Calculated properties

Calculations on cyclo[CH(SiCl2)CHCHCHCH](ads) → C5H5(ads) + SiCl2(ads) over Ni/Si-terminated NiSi (111) with harmonic transition-state theory on optB88-vdW//rev-vdW-DF2 (remark: the same calculation in rev-vdW-DF2 missed its lab check on barriers; the barrier may be too low, as DFT didn't follow the whole path) yield a log10(kf/s⁻¹) at 200 °C of 8.3, a log10(kf/s⁻¹) at 300 °C of 9.2, a log10(kf/s⁻¹) at 400 °C of 9.8 and a lg(k_rev/s⁻¹) at 300 °C, site-normalised, unit coverages of 6.0.
With DFT (r2SCAN), we obtain for an In atom (bonded to 5 O and 1 H; to 5 O without the defect; 1.88 Å from the defect) at interstitial H (charge -1; as H on metal; nearest metals In at 1.8 Å, In at 1.9 Å, Ga at 2.8 Å, In at 3.4 Å and Ga at 3.5 Å) in amorphous oxide with a metal composition of In:Ga:Zn = 2:1:1 (remark: not checked against measurements; a learned potential made the glass; usually not the lowest form at this charge; without the cell's charged background, about 0.2 eV higher per unit of positive charge; with the core hole its sign may differ) an initial-state ΔBE(In 1s) vs. the In mean in the defect-free film of -0.73 eV and a defect-induced initial-state shift in the In 1s binding energy of the same atom of -0.09 eV.
Calculations on the reaction AlCH3(g) + H* → AlH(CH3)* (insertion in a surface bond) at a surface Si atom at a step's edge on hydrogen-covered (000-1) face of 4H-SiC with bilayer-high surface steps (2.62 nm² cell) with HSE06-D3(BJ)//r²SCAN+rVV10 (remark: not checked against measurements) yield an Ea from the adsorbed state of 1.27 eV, a saddle-point energy relative to the separated reactants of 0.61 eV and a ΔE‡_rev of 1.98 eV.
With a collision-limit estimate on PBE0-D3(BJ), we obtain for the gas-phase reaction [GeH2]2 → 2 GeH2 (remark: not checked against measurements) a log10 k∞ (s⁻¹), upper bound, 200 °C of -4.6, a log10 k∞ (s⁻¹), upper bound, 300 °C of -0.9 and a log10 k∞ (s⁻¹), upper bound, 400 °C of 1.7.
Calculations on Ge (Fd-3m) with Sb on 0.463% of the Ge sites (2.0×10²⁰ cm⁻³) (periodic array of neutral dopants, at the undoped r2SCAN lattice, no spin-orbit coupling, conduction band edge taken at L) with DFT (r2SCAN) (remark: the same calculation in HSE06 missed its lab check; the band edge that is followed isn't the host's outermost in this method) yield a calculated ΔEg on doping (host-like band edges) of -0.003 eV.
With PBEsol on r²SCAN+rVV10 geometries, we obtain for a free-standing (111) film of 5 cation layers cut from polar orthorhombic (Pca21) HfO2 (polar axis c, with 1 H2O taken up on each face and 1 × (H⁺ taken off on the positive face and H⁺ added on the negative face) per 45 Å² cell) (remark: not checked against measurements; sensitive to the arrangement of H) a vacuum level difference between the polar faces (positive minus negative) of 0.63 eV.
With PBE0-D3(BJ), we obtain for gaseous Fe(guan)2 (guan: N,N'-diisopropyl-2-dimethylamidoguanidinato) a relative energy of the triplet spin state with respect to the quintet of 39.5 kJ/mol.
With a mean-field microkinetic model on optB88-vdW//rev-vdW-DF2 (worse than guessing on published processes), we obtain for thermal ALD of MoSi2 on Si-terminated tetragonal MoSi2(112) using MoO2Br2 and then Si3H8 (doses: 10 Pa for 2 s then 100 Pa for 10 s, with 5 s purges) (remark: this model missed its lab check; some by-products' volatility is assumed; saturation is unsure, as dense layers rebuild the surface; no growth of MoSi2, with solid SiO2 favoured; that may be false, as this functional puts deposition too far uphill; not yet steady) a net growth per cycle (GPC) of Mo at 100 °C of 0.00 atoms/nm², a net growth per cycle (GPC) of Si at 100 °C of 0.0051 atoms/nm², a net growth per cycle (GPC) of Mo at 200 °C of 0.014 atoms/nm² and a net growth per cycle (GPC) of Si at 200 °C of 0.027 atoms/nm².
With DFT-PBEsol, we obtain for wurtzite Al0.83Sc0.17N with In on 16.7% of the cation sites (stress-free, one quasi-random Al32Sc8In8N48 cell) (remark: the same calculation in r2SCAN+rVV10 missed its lab check) a k_t² of 9.8 %.
With LAK, we obtain for C15 Laves phase BaPd2 in Fd-3m (r2SCAN structure) a ρλ at constant λ of 58.8 ×10⁻¹⁶ Ω m².
Calculations on the reaction AsH3(g) + CH3* → AsH2* + CH4(g) (exchange with a surface group; the molecule's H atom bonds to the surface group's C atom, and the rest of the molecule stays on the surface) at a surface Ga atom on otherwise clean GaAs(111)A-2×2 (a neighbouring As bears H, 1.66 nm² cell) with HSE06-D3(BJ)//r²SCAN+rVV10 (remark: not checked against measurements) yield an Ea from the adsorbed state of 1.02 eV, a saddle-point energy relative to the separated reactants of 0.36 eV and a reverse activation energy from the adsorbed products of 1.62 eV.
Calculations on the gas-phase dissociative electron attachment e⁻ + MoO2(NH2) → MoO2 + NH2⁻ with r²SCAN-D4//ωB97X-D3(BJ) (remark: not checked against measurements) yield a 0 K thermochemical limit for the reaction of 3.59 eV.
Calculations on the reaction Ru(C2H5)Cp(CO)2* → RuCp(CO)2* + C2H5* on Ru(0001) precovered with 1.9 (Cp) per nm² (1.59 nm² cell) with RPBE//rev-vdW-DF2 (remark: the reactant is unbound in this method, so this means little) yield an activation barrier relative to the adsorbed reactant of 0.98 eV.
With r²SCAN-D4//ωB97X-D3(BJ), we obtain for the gas-phase dissociative ionization e⁻ + SeOBr → SeBr⁺ + O + 2 e⁻ (remark: not checked against measurements) a 0 K thermochemical limit for the reaction of 13.14 eV.
Calculations on one H2O molecule in amorphous SiOₓ with x = 1.5 (modelled as Si44O66) (at one cell's lowest site, centred 2.79 Å from the nearest atom of the undisturbed glass, closest contact H to O 2.07 Å) with PBE0-D3(BJ) on r²SCAN+rVV10 geometries (remark: not checked against measurements; the glass is a bond-switching model) yield a solution energy (relative to the free gas, negative if bound) of -0.57 eV.
Calculations on CsCl-type RhAl(110) with 8.0 H atoms per nm², deposited at random and annealed (mean of 2 samples, 100 Å² surface cell) with PBEsol + Boltzmann transport (remark: the same calculation in r2SCAN missed its lab check on pure metals; a wider cell would probably scatter more) yield a non-specularity 1 − p of electron scattering (0 if specular) of 0.400, a direction-averaged (ρ − ρ_bulk)·d per surface of a thick film of 11.09 μΩ cm nm, a resistivity increase due to surface scattering times film thickness, per surface, for thick films carrying current along [001] of 13.73 μΩ cm nm and a resistivity increase due to surface scattering times film thickness, per surface, for thick films carrying current along [1-10] of 8.43 μΩ cm nm.
Calculations on gaseous Ge(NH2)⁺ (singlet, cation of: amidogermanium) with ωB97X-D3(BJ) yield a ZPE of 0.662 eV.
With rev-vdW-DF2//r²SCAN+rVV10, we obtain for EtSH adsorbed on dried amorphous SiO2, with strained, exposed Si and 1.4 free OH per nm² (coverage 0.69 per nm², reacted: split into C2H5S (on Si) and H (on O), 1 S-H bond opened) (remark: the same calculation in r2SCAN+rVV10 missed its lab check; one small patch, and a learned potential made the glass; the surface is metastable, as it has a lower form; other products may be lower) a reactive adsorption energy relative to the gas-phase molecule (negative = exothermic) of -1.05 eV.
With hybrid DFT (HSE06), we obtain for the point defect Mg_i in ordered Hf0.5Zr0.5O2 in No. 2 (an ordered alloy) (remark: the guest may have taken a host atom's site; this charge state isn't settled) a nearest-neighbour Mg–O distance, charge state -2 of 1.94 Å.
Calculations on the breaking of the silicon-silicon bond in Si(OH)3-SiH3 (a molecular model of silicon) by HF under aqueous conditions (4 further explicit waters, etchant at 1 mol/L, an alternative to the lowest path found, associative path) with LC-ωPBE-D3(BJ)/SMD//B3LYP-D4 (remark: this method missed its lab check) yield a Gibbs energy of activation at 25 °C taken as the largest increase from the reactants or any preceding minimum of 88.6 kJ/mol.
With HSE06//r²SCAN+rVV10, we obtain for the removal of one surface atom as MgF2(g) on hydroxylated MgO(111) surface (13.1 bridging OH per nm²) after adsorption of 8.7 HF per nm² (0.92 nm² cell) (remark: not checked against measurements; a rebuilt layer, which a real surface needn't reach; an upper bound) a ΔE_removal at the most favorable site found, with any ligands drawn from the surface of 6.56 eV.
Calculations on the gas-phase oxidative addition Pt(CH3)2 + SiH4 → PtH(SiH3)(CH3)2 with collision theory for hard spheres 5 Å across (remark: not checked against measurements; no saddle was found, and the real rate may be far lower; may be far slower at low pressure) yield an upper bound on log10 k_HPL at 100 °C (k in cm³/molecule/s) of -9.4, an upper bound on log10 k_HPL at 200 °C (k in cm³/molecule/s) of -9.3, an upper bound on log10 k_HPL at 300 °C (k in cm³/molecule/s) of -9.3 and an upper bound on log10 k_HPL at 400 °C (k in cm³/molecule/s) of -9.3.
Calculations on the recoil ejection of Cu from the surface of adsorbate-free Cu(111) (kick along the outward normal to the Cu atom, which has 9 Cu-Cu bonds to the surface and is outermost, 0.66 nm² cell at 0 K, one trajectory after a recoil of 5.187 eV) with r²SCAN molecular dynamics (remark: may be off, as the trajectory didn't conserve energy well) yield a rise in potential energy 14.41 fs into the simulation of 0.39 eV, a rise in potential energy 26.34 fs into the simulation of 0.91 eV, a rise in potential energy 41.77 fs into the simulation of 1.70 eV, a rise in potential energy 59.2 fs into the simulation of 2.59 eV, a rise in potential energy 76.1 fs into the simulation of 3.30 eV and a rise in potential energy 100.71 fs into the simulation of 3.99 eV.
Calculations on the reaction N-H* + ZrCp(NMe2)3 → N-Zr(C5H5)(NMe2)2* + HNMe2 (first ligand exchange) on β-Si3N4(0001) with mixed NH2 (6.0 per nm²) and NH (6.0 per nm²) termination (1.50 nm² cell) with HSE06-D3(BJ)//r²SCAN+rVV10 (remark: r2SCAN+rVV10 missed its lab check on barriers) yield an Ea from the adsorbed state of 1.10 eV, a saddle-point energy relative to the separated reactants of 0.14 eV and a reverse activation energy from the adsorbed products of 0.31 eV.
Calculations on B19 WIr with PBEsol + Boltzmann transport (remark: the same calculation in r2SCAN missed its lab check) yield a phonon-limited electron mean free path at 295 K along the a axis, calculated as ρλ divided by the phonon-limited resistivity of 6.82 nm, a phonon-limited electron mean free path at 295 K along the b axis, calculated as ρλ divided by the phonon-limited resistivity of 6.87 nm, an electron mean free path λ along c at 295 K, from the ρλ product and the phonon-limited resistivity of 8.76 nm, a current-weighted electron mean free path along the a axis at 295 K of 8.17 nm, a current-weighted electron mean free path along the b axis at 295 K of 8.01 nm and a current-weighted average electronic mean free path in the c direction at 295 K of 9.70 nm.
With CCSD(T)//ωB97X-D3(BJ), we obtain for the gas-phase dissociative electron attachment e⁻ + Si(iPr)Cl2 → SiCl2⁻ + iPr (remark: not checked against measurements) a 0 K thermochemical limit for the reaction of 0.60 eV.
Calculations on the reaction Ga* + F* + CH3SH(g) → Ga(SCH3)* + HF(g) at a top Ga atom (originally bonded to 3 F and 2 O) on surface-fluorinated β-Ga2O3(010), 11.6 F nm⁻² (1.37 nm² cell) with RPBE//r²SCAN+rVV10 (remark: not checked against measurements; the surface is metastable, as it has a lower form) yield a reaction energy of the ligand's uptake of -0.54 eV.
Calculations on the gas-phase dissociative electron attachment e⁻ + SiMe2Cl → SiMe2⁻ + Cl with CCSD(T)//ωB97X-D3(BJ) (remark: not checked against measurements) yield a 0 K thermochemical limit for the reaction of 3.27 eV.
With PBEsol ΔSCF on r²SCAN+rVV10 geometries, we obtain for a surface Ti atom (bonded to 8 Si, and to Cl and Mo of the adsorbate; level with the adsorbate-free surface's top heavy atom) beside intact adsorbed MoO2Cl2 on bare C54-TiSi2(001) (coverage 0.64 per nm²) (remark: its lab check passed, but had no case like this; the thin slab distorts; the surface is metastable, as it has a lower form; partly dissociated, with a bond stretched by over 18%; at best metastable, as a reacted form is lower) a Ti 2p3/2 relative binding energy (substrate line set to zero) of 0.58 eV.
Calculations on monoclinic (P21/c) Hf0.5Zr0.5O2 with Si on 6.25% of the cation sites (stress-free, one quasi-random Hf15Zr15Si2O64 cell) with DFT (r2SCAN) (remark: not checked against measurements) yield a mean electronic dielectric constant of 4.60.
With ωB97M-V/SMD//B3LYP-D4 with no outer waters, we obtain for NO2⁻ binding to [Fe(H2O)6]³⁺ in water (giving [Fe(NO2)(H2O)5]²⁺ + H2O) (ligand, in any protonation state: nitrite) (remark: this method missed its lab check; the method's mean absolute error on like measurements is 8.1 log units) a log10 of the complex formation constant at 25 °C of 8.5 and a ΔrG° at 25 °C of -48.7 kJ/mol.
Calculations on adsorbed O2 on Hf/N-terminated HfN(100) with detailed balance with unit sticking on rev-vdW-DF2 (remark: this method missed its lab check on binding energies; the program warned about an electronic state) yield a log10(kd/s⁻¹) for desorption at 200 °C of -27.1, a log10(kd/s⁻¹) for desorption at 300 °C of -19.5 and a log10(kd/s⁻¹) for desorption at 400 °C of -14.1.